Simulation summary

With DFT (r2SCAN), we obtain for barium titanium oxide (BaTi₂O₅) (Pnma) (+1.5% biaxial strain in the (100) plane, other dimensions held) an average nearest-neighbor distance ⟨dNN⟩ of 1.948 angstrom, a shortest O–neighbor distance in the first coordination shell of 1.748 angstrom and a distance from oxygen to the furthest atom in its first coordination sphere of 2.033 angstrom. With PBE0@PBE, we obtain for As1 In2 P1 (P1) a calculated electronic band gap of 1.37 eV. Calculations on cesium mercury thallium chloride (CsHgTlCl₆) (P312) with PET-OMAD-S (machine-learned potential) yield an elastic constant C44 of 5.30 GPa, a Poisson's ratio (Voigt–Reuss–Hill average) of 0.369, a polycrystalline longitudinal sound velocity of 2.316 km/s, a polycrystalline transverse sound velocity of 1.056 km/s and a Debye temperature from elastic constants of 109.0 K. Calculations on YInCl6 (C2/m) with r2SCAN+D3(BJ) yield a heat of formation of -2.04 eV per atom. With MS1, we obtain for S2 Se4 Ta2 W1 (P3m1) a calculated electronic band gap of 0.00 eV. Calculations on Ge1 In2 O6 Zn1 (R3) (-1.6% uniaxial strain along [0001]) with MACE-MPA-0+D3(BJ) (machine-learned potential) yield an E(ε) − E(0) of 1.532 meV/atom and a σ (uniaxial, tension positive) of -2.688 GPa. With DFT (PBEsol), we obtain for As3 Ga7 N1 P3 (R3m) (at 1.5 GPa) a volume per atom of 19.6 A^3/atom. With DFT (r2SCAN), we obtain for zinc cadmium mercury sulfide (ZnCd₂HgS₄) (I4̄2m) a calculated lowest direct band-gap energy E_dir of 1.201 eV. Calculations on europium lutetium tantalum oxide (Eu₂LuTaO₆) (Fm3̄m) with PBE+U yield a volume per atom of 14.3 A^3/atom. With SevenNet-0 (machine-learned potential), we obtain for YAgSn (P63mc) (+2.4% biaxial strain in the (0001) plane) a volume per atom of 24.6 A^3/atom. Calculations on the Mo-Ru compound MoRu₆ (C2/m) (-2.4% biaxial strain in the (001) plane) with GFN1-xTB (tight binding) yield an E(ε) − E(0) of 16.63 meV/atom and a mean biaxial stress (tension positive) of -8.109 GPa. Calculations on the Zr-Ti-Ir compound ZrTiIr₆ (Fm3̄m) (-1.6% uniaxial strain along [001]) with DFT (r2SCAN) yield a volume per atom of 14.9 A^3/atom. With r2SCAN0, we obtain for vanadium gallium fluoride (VGaF₃) (Pm3̄m) (+1% biaxial strain in the (001) plane) a magnetic moment per atom of 0.00 μB/atom. Calculations on the Sr-Ag compound SrAg₃ (R3̄m) with DFT (PBEsol) yield a heat of formation of -0.16 eV per atom. Calculations on N (P1̄) (-1.5% uniaxial strain along [010]) with HSE06+BSE yield a binding energy of the first direct exciton of 5.918 eV, a first bright exciton energy EX of 7.550 eV and an index of refraction at 589 nm (excitons included) of 1.415. Experiment gives unstrained N2 (solid) a refractive index of 1.22 (at 488 nm, 60 K). With PET-MAD-S 1.6 (machine-learned potential), we obtain for O1 Po1 Sr2 (P4/nmm) a G_VRH of 21.49 GPa, a Young's modulus (Voigt–Reuss–Hill average) of 56.01 GPa, an elastic constant C11 of 80.47 GPa, an elastic constant C12 of 57.46 GPa, an elastic constant C13 of 18.09 GPa and an elastic constant C33 of 83.97 GPa. With MACE-MPA-0 (machine-learned potential), we obtain for the Ta-Nb-Ru-Cu compound TaNbRu₂Cu₄ (Pmm2) a G_VRH of 56.39 GPa, a Young's modulus (Voigt–Reuss–Hill average) of 154.0 GPa, a Poisson's ratio (Voigt–Reuss–Hill average) of 0.365, a polycrystalline longitudinal sound velocity of 4.930 km/s, a polycrystalline transverse sound velocity of 2.273 km/s and a Debye temperature from elastic constants of 317.2 K. Calculations on Ag1 Cu1 Hg1 S4 Si1 (I4̄) with revTPSS yield a calculated electronic band gap of 0.49 eV. Calculations on Sc2Ti3N4 (P-3m1) with SevenNet-0 (machine-learned potential) yield an elastic constant C44 of 71.91 GPa, a Poisson's ratio (Voigt–Reuss–Hill average) of 0.263, a polycrystalline longitudinal sound velocity of 7.444 km/s, a polycrystalline transverse sound velocity of 4.222 km/s and a Debye temperature from elastic constants of 620.7 K. With PET-OMAD-S+D3(BJ) (machine-learned potential), we obtain for BiSF (P4/nmm) a G_VRH of 40.02 GPa, a Young's modulus (Voigt–Reuss–Hill average) of 106.7 GPa, an elastic constant C11 of 154.7 GPa, an elastic constant C12 of 83.74 GPa, an elastic constant C13 of 78.03 GPa and an elastic constant C33 of 171.1 GPa. With r2SCAN-L, we obtain for Pb4SSe2Te (R3m) (remark: doubtful) a direction-averaged hole mass mh (harmonic mean) of 0.164 mₑ. With PET-OMAD-S (machine-learned potential), we obtain for the Sc-Rh-Pt-Sn compound ScRhPtSn (I4̄m2) (+4.5% biaxial strain in the (110) plane, other dimensions held) an E(ε) − E(0) of 68.22 meV/atom and a mean biaxial stress (tension positive) of 13.18 GPa. With DFT (PBEsol), we obtain for the Ru-Co-Rh compound Ru₃Co₂Rh₃ (Pmm2) (+3% shear strain between [010] and [001]) a magnetic moment per atom of 0.25 μB/atom. With PBEsol+D3(BJ), we obtain for As3 I2 Na1 O4 (Amm2) a calculated lowest direct band-gap energy E_dir of 1.021 eV.